Simulation summary

Ni2Mn3O8 (C2/m) / r2SCAN+U / average volume per atom: 10.0 Å^3/atom